DFT results

1. HfVSe3Te in P3m1, no. 156: rVV10 B0 35 GPa
2. In4Ga2Sb3As3 in P-4m2, no. 115: DFT-PBEsol B0 51 GPa
3. GaVSe4 in Pnc2, no. 30: DFT-r2SCAN B0 73 GPa
4. Mg3Cd2ZnS6 in P3m1, no. 156: DFT-r2SCAN B0 62 GPa
5. rock salt neptunium nitride: DFT-PBEsol B0 199 GPa
6. SeOI2 in Pmmn, no. 59: DFT (LDA) B0 26 GPa
7. MnNi7 in P-6m2, no. 187: MACE-MPA-0 (machine-learned potential) B0 188 GPa
8. PuIn3 in Pm-3m: DFT-PBEsol (remark: not the ground state) B0 66 GPa
9. MnNi6Cu in P4/mmm: MACE-MPA-0 (machine-learned potential) B0 178 GPa
10. Sc5RuPd4 in P4/mmm, no. 123: SevenNet-l3i5 (machine-learned potential) B0 125 GPa
11. Ir5Pt in Cmmm: SevenNet-l3i5 (machine-learned potential) B0 329 GPa
12. Rb2CaF2I2 in I4/mmm, no. 139: SevenNet-0 (machine-learned potential) B0 16 GPa